At the r2SCAN+rVV10 level, the band of the O-H stretch of OH bonded to Si (the higher in wavenumber of 2 such; one mode per cell) at the reacting site after the step Zn-O-H* + HfCl4 → Zn-O-HfCl3* + HCl (earlier: ZnMe2 binds at O-H and loses Me as CH4, then H2O replaces the grafted group's Me with OH, releasing CH4) on SiO₂(101) (α-cristobalite, 4.9 single silanols/nm²) (slab model with a cell area of 1.6 nm²) (remark: such values missed their lab check in r2SCAN+rVV10; the product may have lower forms) shows a harmonic wavenumber of 3828 cm-1, a band position with Morse anharmonic correction of 3643 cm-1 and an ω_harm (D in place of H) of 2788 cm-1.
According to r2SCAN+rVV10, the band of the wag of CH2 bonded to C and N (mixed with the umbrella of CH3 bonded to C; one mode per cell) at the reacting site after the step N-Hf(NH2)(NEtMe)2* + NH3 → N-Hf(NH2)2(NEtMe)* + HNEtMe (earlier: Hf(NEtMe)4 binds at N-H and loses NEtMe as HNEtMe, then NH3 replaces the grafted group's NEtMe with NH2, releasing HNEtMe) on β-Si3N4(0001) with 6.0 NH2 and 6.0 NH per nm² (1.5 nm² cell) (remark: such values missed their lab check in r2SCAN+rVV10; the product may have lower forms) has a harmonic wavenumber of 1387 cm-1.
According to r2SCAN+rVV10, a gain peak (mostly the O-H stretch of hydrogen-bonded OH bonded to two Zn) in the infrared difference spectrum (after less before, reacting groups only, field normal to the surface, 20 cm-1 line width) of the step O-H* + WF6 → O-WF5* + HF on amorphous InGaZnO₄ surface model (OH coverage = 6.9 nm⁻²) (slab model with a cell area of 1.2 nm²) (remark: such values missed their lab check in r2SCAN+rVV10; one small patch, and a learned potential made the glass; the product may have lower forms) has a harmonic wavenumber of 3700 cm-1.
At the r2SCAN+rVV10 level, a gain peak (mostly the N-C stretch of CH3 bonded to N; the higher in wavenumber of 2 such) in the infrared difference spectrum (after less before, reacting groups only, field normal to the surface, 20 cm-1 line width) of the step Ge-H* + Hf(NEtMe)4 → Ge-Hf(NEtMe)3* + HNEtMe on H-passivated Ge(100)-2×1 surface made up of H–Ge–Ge–H dimers (slab model with a cell area of 1.3 nm²) (remark: the product may have lower forms) shows a harmonic wavenumber of 1149 cm-1.
At the DFT (PBEsol) level, the band of the wag of SiH2 bonded to Cl and Ge (one mode per cell) at the reacting site after the step SiH2Cl2(g) → SiH2Cl* + Cl* (at two bonded surface atoms (bare Si and bare Ge)) on otherwise H-terminated Si(110) (slab model with a cell area of 1.3 nm²) (remark: the product may have lower forms) shows a harmonic wavenumber of 755 cm-1.
At the RPBE at r2SCAN's lattice level, the N–Sr complex (NO–SrHf) in ordered Hf₀.₅Zr₀.₅O₂ (space group No. 7) (polar orthorhombic phase, Hf and Zr in alternate (001) planes, charge -1, at a 4-fold site of O, C1 symmetry, local vibrational mode: the only one, mainly a stretch of O-N) (remark: its lab check passed, but had no case like this; may lie within the host's longitudinal optical band) shows a harmonic wavenumber of 792 cm-1.
At the r2SCAN meta-GGA level, Li on Ga's site in wurtzite GaN (space group P63mc) (charge -2, C3v symmetry, local vibrational mode: the highest of 7, mostly of atoms other than the defect's Li, 2-fold degenerate) (remark: may lie within the host's longitudinal optical band) shows a harmonic wavenumber of 759 cm-1.
According to rev-vdW-DF2, the band of the O-H stretch of hydrogen-bonded OH bonded to Hf and two La (one mode per cell) at the reacting site before the step O-HfCl3* + H2O → O-HfCl2(OH)* + HCl (earlier: HfCl4 binds at O-H and loses Cl as HCl) on hydroxylated hexagonal La₂O₃(0001) surface with 10.0 OH/nm² (slab model with a cell area of 1.2 nm²) (remark: such values missed their lab check in r2SCAN+rVV10; one of several forms of this termination) has a harmonic wavenumber of 3433 cm-1.
At the r2SCAN+rVV10 level, the band of the Hf-O stretch of OH bonded to Hf (mixed with the torsion of OH bonded to Hf; one mode per cell) at the reacting site before the step O-H* + GaEt3 → O-GaEt2* + C2H6 on hydroxylated monoclinic HfO2(-111), with 2.3 terminal OH and 2.3 bridging OH per nm² (1.3 nm² cell) (remark: such values missed their lab check in r2SCAN+rVV10) shows a harmonic wavenumber of 536 cm-1.
According to DFT (PBEsol), the band of the antisymmetric C-H stretch of CH3 bonded to C (the higher in wavenumber of 2 such; one mode per cell) at the reacting site after the step ZnEt2 → ZnEt* + Et* on Ru(0001) with a (2×2) O adlayer at quarter-monolayer coverage in hcp hollows (slab model with a cell area of 1.0 nm²) (remark: such values missed their lab check in r2SCAN+rVV10; the product may have lower forms) has a harmonic wavenumber of 3026 cm-1.
According to RPBE at r2SCAN's lattice, the Si–N complex (Si_Al–Nᵢ) in aluminum nitride (AlN) (charge +1, Cs symmetry, local vibrational mode: the highest of 2, mainly a stretch of N-N) has a harmonic wavenumber of 1305 cm-1.